Calculated properties

1. beta-copper monoiodide in P6₃mc, electrons: HSE06 with spin–orbit coupling thermopower at 900 K for a doping level of 1e+18 cm⁻³ -430 uV/K, thermopower at 900 K for a doping level of 1e+19 cm⁻³ -238 uV/K, thermopower at 900 K for a doping level of 1e+20 cm⁻³ -88 uV/K
2. Sr₅Bi₂Te₂S₆ in P3̄m1, electrons: r2SCAN with spin–orbit coupling (remark: The undoped crystal's own electrons and holes change the coefficient by 10 μV/K or more up to 10¹⁸ per cm³ at 600 K and up to 10¹⁸ at 900 K, and the second set's often at heavier doping and lower temperature too. Those values hang on the gap, and on giving electrons and holes the same relaxation time. r2SCAN usually makes a gap too narrow. HSE06 gives these bands a gap of 0.61 eV) thermopower at room temperature for a doping level of 1e+18 cm⁻³ -300 uV/K, thermopower at room temperature for a doping level of 1e+19 cm⁻³ -108 uV/K, thermopower at room temperature for a doping level of 1e+20 cm⁻³ -38 uV/K
3. YCrWO₆ in Pna2₁: r2SCAN+U rate of change of the top mode's frequency with pressure 3.5 cm-1/GPa, mode Grüneisen parameter γ(ω_max) 0.72, minimum mode Grüneisen parameter for frequencies at or above 50 cm-1 0.01, bulk modulus 181 GPa
4. trizinc diantimonide (Zn₃Sb₂) in C2/m, electrons: HSE06 with spin–orbit coupling thermopower at room temperature for a doping level of 1e+18 cm⁻³ -31 uV/K, thermopower at room temperature for a doping level of 1e+19 cm⁻³ -118 uV/K, thermopower at room temperature for a doping level of 1e+20 cm⁻³ -22 uV/K
5. tetragonal lutetium digermanate: DFT (r2SCAN) average on-site harmonic force constant for lutetium 247 N/m, average on-site harmonic force constant for germanium 582 N/m, average on-site harmonic force constant for oxygen 259 N/m
6. PtGe₂Te₂Se₂ in C2/m: HSE06 with spin–orbit coupling ratio of electrical conductivity to relaxation time along the highest-conductivity axis at room temperature without doping 0.0011 ×10¹⁸ per Ω m s, ratio of electrical conductivity to relaxation time along the highest-conductivity axis at 600 K without doping 0.14 ×10¹⁸ per Ω m s, ratio of electrical conductivity to relaxation time along the highest-conductivity axis at 900 K without doping 0.95 ×10¹⁸ per Ω m s, relaxation-time-normalized conductivity at room temperature (undoped, second-highest principal value) 0.00080 ×10¹⁸ per Ω m s, relaxation-time-normalized conductivity at 600 K (undoped, second-highest principal value) 0.10 ×10¹⁸ per Ω m s, relaxation-time-normalized conductivity at 900 K (undoped, second-highest principal value) 0.75 ×10¹⁸ per Ω m s
7. KMoSbO₅ in P2₁/c: DFT (r2SCAN) average on-site harmonic force constant for potassium 42 N/m, average on-site harmonic force constant for molybdenum 966 N/m, average on-site harmonic force constant for antimony 290 N/m, average on-site harmonic force constant for oxygen 238 N/m
8. MgNiO₃ in R3̄, electrons: r2SCAN+U with spin–orbit coupling (remark: The electrons are so heavy that they may hop rather than move in bands, which the calculation assumes) thermopower at 600 K for a doping level of 1e+18 cm⁻³ -879 uV/K, thermopower at 600 K for a doping level of 1e+19 cm⁻³ -680 uV/K, thermopower at 600 K for a doping level of 1e+20 cm⁻³ -482 uV/K, thermopower at 600 K for a doping level of 1e+21 cm⁻³ -284 uV/K
9. Na₃BN₂ in P2₁/c: DFT (r2SCAN) rms vibrational amplitude of sodium along a single axis at T = 298 K 0.119 angstrom, rms vibrational amplitude of boron along a single axis at T = 298 K 0.094 angstrom, rms vibrational amplitude of nitrogen along a single axis at T = 298 K 0.110 angstrom
10. ZrTiS₆ in Pm: r2SCAN and r2SCAN+rVV10 largest electro-optic tensor element r_ij 2.95 pm/V, largest EO figure of merit n³r 62.8 pm/V, highest n³r normalized by the relative permittivity in the field direction 5.58 pm/V
11. CaVSi₄O₁₁ in Pna2₁: r2SCAN+U and HSE06 ν of the strongest IR band 1025 cm-1, intensity of the strongest infrared line 1484 km/mol, total IR intensity 11784 km/mol, highest polar longitudinal optical phonon frequency 1163 cm-1
12. Ca2GeSiN4 in I-4, holes: r2SCAN with spin–orbit coupling maximum power factor per unit relaxation time (PF/τ) at room temperature 34 ×10¹⁰ W/(m K² s), maximum power factor per unit relaxation time (PF/τ) at 600 K 48 ×10¹⁰ W/(m K² s), maximum power factor per unit relaxation time (PF/τ) at 900 K 48 ×10¹⁰ W/(m K² s)
13. chromium monouranate (CrUO₄) in Pbcn: r2SCAN+U √⟨u_a²⟩ of Cr at 298 K 0.063 angstrom, √⟨u_b²⟩ of Cr at 298 K 0.058 angstrom, rms vibrational amplitude of chromium in the c direction at 298 K 0.057 angstrom, √⟨u_a²⟩ of U at 298 K 0.052 angstrom, √⟨u_b²⟩ of U at 298 K 0.055 angstrom, rms vibrational amplitude of uranium in the c direction at 298 K 0.057 angstrom
14. iridium(IV) fluoride (IrF₄) in Fdd2: r2SCAN and HSE06 highest polar longitudinal optical phonon frequency 713 cm-1
15. Sc₂TeS₂ in Immm, holes: r2SCAN with spin–orbit coupling (remark: The undoped crystal's own electrons and holes change the coefficient by 10 μV/K or more up to 10¹⁸ per cm³ at 900 K, and the second set's often at heavier doping and lower temperature too. Those values hang on the gap, and on giving electrons and holes the same relaxation time. r2SCAN usually makes a gap too narrow. HSE06 gives these bands a gap of 1.43 eV) thermopower at room temperature for a doping level of 1e+18 cm⁻³ 374 uV/K, thermopower at room temperature for a doping level of 1e+19 cm⁻³ 188 uV/K, thermopower at room temperature for a doping level of 1e+20 cm⁻³ 63 uV/K, thermopower at room temperature for a doping level of 1e+21 cm⁻³ 36 uV/K
16. Ba₄Ti₃O₁₀ in Fmm2, at 300 K: DFT (r2SCAN) 100 × F_cubic/F_harmonic at classical thermal displacements 15, four-phonon scattering as a percentage of all scattering of heat-carrying phonons 7, wave-like tunneling share of κ_L in percent 16
17. CaInF5 in C2/c: DFT (r2SCAN) static dielectric constant 7.0
18. Ho₃CuSiS₇ in P6₃: DFT (r2SCAN) highest polar longitudinal optical phonon frequency 574 cm-1
19. ZnGaAsS in R3m, at 600 K: DFT (r2SCAN) frequency at 50% cumulative lattice thermal conductivity for 100 nm grains 68 cm-1, frequency at 90% cumulative lattice thermal conductivity for 100 nm grains 121 cm-1
20. Ag2In2Te3Se in C2: r2SCAN with spin–orbit coupling (remark: The undoped crystal's own electrons and holes change the coefficient by 10 μV/K or more up to 10¹⁸ per cm³ at 600 K and up to 10¹⁹ at 900 K, and the second set's often at heavier doping and lower temperature too. Those values, of which some even have their sign reversed, hang on the gap, and on giving electrons and holes the same relaxation time. r2SCAN usually makes a gap too narrow. HSE06 gives these bands a gap of 0.79 eV) n_i at room temperature 1.1e+15 per cm³, n_i at 600 K 1.7e+17 per cm³, n_i at 900 K 1.3e+18 per cm³
21. molybdic anhydride (MoO₃) in Pna2₁: DFT (r2SCAN) (remark: signs depend on the cell's orientation) r33 (ionic) 31.1 pm/V, r13 (ionic) 2.54 pm/V, r23 (ionic) -1.92 pm/V, r42 (ionic) 0.00 pm/V, r51 (ionic) -0.09 pm/V
22. K₅AuP₂ in P6₃/mmc: HSE06 with spin–orbit coupling intrinsic Seebeck coefficient at 900 K with DOS scattering -633 uV/K
23. C8H6O6Pb in P-1: r2SCAN+rVV10 √⟨u_a²⟩ of C at 298 K 0.132 angstrom, √⟨u_b²⟩ of C at 298 K 0.102 angstrom, rms vibrational amplitude of carbon in the c direction at 298 K 0.105 angstrom, √⟨u_a²⟩ of O at 298 K 0.181 angstrom, √⟨u_b²⟩ of O at 298 K 0.116 angstrom, rms vibrational amplitude of oxygen in the c direction at 298 K 0.116 angstrom
24. CsGeTaS₅ in P1̄, holes: r2SCAN with spin–orbit coupling (remark: The undoped crystal's own electrons and holes change the coefficient by 10 μV/K or more up to 10¹⁸ per cm³ at 900 K, and the second set's often at heavier doping and lower temperature too. Those values hang on the gap, and on giving electrons and holes the same relaxation time. r2SCAN usually makes a gap too narrow. HSE06 gives these bands a gap of 1.70 eV) thermopower at room temperature for a doping level of 1e+18 cm⁻³ 640 uV/K, thermopower at room temperature for a doping level of 1e+19 cm⁻³ 442 uV/K, thermopower at room temperature for a doping level of 1e+20 cm⁻³ 250 uV/K, thermopower at room temperature for a doping level of 1e+21 cm⁻³ 97 uV/K
25. double perovskite Sr2AlTaO6 in Fm-3m, electrons: r2SCAN with spin–orbit coupling thermopower at room temperature for a doping level of 1e+18 cm⁻³ -560 uV/K, thermopower at room temperature for a doping level of 1e+19 cm⁻³ -363 uV/K, thermopower at room temperature for a doping level of 1e+20 cm⁻³ -180 uV/K, thermopower at room temperature for a doping level of 1e+21 cm⁻³ -64 uV/K
26. 6H-BaRuO3 in P63/mmc, at 600 K: DFT (r2SCAN) median phonon mean free path for heat conduction 7.3 nm, median group velocity v_g of the heat carriers 2.6 km/s, median relaxation time τ of the heat carriers 2.5 ps
27. CdZnO₂ in P4̄m2, electrons: r2SCAN with spin–orbit coupling (remark: The undoped crystal's own electrons and holes change the coefficient by 10 μV/K or more up to 10¹⁸ per cm³ at 600 K and up to 10¹⁹ at 900 K, and the second set's often at heavier doping and lower temperature too. Those values hang on the gap, and on giving electrons and holes the same relaxation time. r2SCAN usually makes a gap too narrow. HSE06 gives these bands a gap of 1.44 eV) thermopower at 900 K for a doping level of 1e+18 cm⁻³ -163 uV/K, thermopower at 900 K for a doping level of 1e+19 cm⁻³ -163 uV/K, thermopower at 900 K for a doping level of 1e+20 cm⁻³ -76 uV/K
28. ZrGeTeSe3 in Cmc21: r2SCAN+rVV10 and r2SCAN longitudinal piezoelectric e constant maximised over direction 0.18 C/m2, maximum longitudinal piezoelectric coefficient d_33* 4.9 pC/N, largest shear piezoelectric strain coefficient 10.1 pC/N, hydrostatic d coefficient magnitude 3.8 pC/N, largest longitudinal open-circuit electric field per unit uniaxial stress 52.1 mV m/N, largest electromechanical coupling k_t² 0.7 %
29. YbHg in Pm3̄m: DFT (r2SCAN) density of states at the Fermi energy including spin-orbit interaction 1.66 per eV per atom
30. BaV₃O₈ in P1̄: r2SCAN+U and HSE06 ν of the strongest IR band 750 cm-1, intensity of the strongest infrared line 3196 km/mol, total IR intensity 17224 km/mol, highest polar longitudinal optical phonon frequency 966 cm-1
31. BaMg5As4 in P-3m1: DFT (r2SCAN) ion-clamped dielectric constant 8.50, vibrational part of the static dielectric constant 11.1, refractive index (RI) 2.92, birefringence magnitude 0.127, R (below E_g) 0.239, clamped-ion polarisability 40.9 Å³ per formula unit
32. PZT 20/80 (Pb₅ZrTi₄O₁₅) in Cmm2, electrons: r2SCAN with spin–orbit coupling thermopower at 900 K for a doping level of 1e+18 cm⁻³ -697 uV/K, thermopower at 900 K for a doping level of 1e+19 cm⁻³ -499 uV/K, thermopower at 900 K for a doping level of 1e+20 cm⁻³ -300 uV/K, thermopower at 900 K for a doping level of 1e+21 cm⁻³ -103 uV/K